compound	space group	method	remark	result
PrZr2F11	Ibam, No. 72	r²SCAN	-	conduction-band Fröhlich electron–phonon coupling constant 8.88; Frohlich coupling strength for holes 13.3; mean longitudinal optical phonon energy 58 meV
Cu2HgSiSe2S2	C2, No. 5	r²SCAN	signs depend on the cell's orientation	piezoelectric constant d14 2.1 pC/N; piezoelectric constant d16 5.1 pC/N; piezoelectric constant d21 5.0 pC/N; piezoelectric constant d22 0.8 pC/N; piezoelectric constant d23 -4.8 pC/N; piezoelectric constant d25 -8.1 pC/N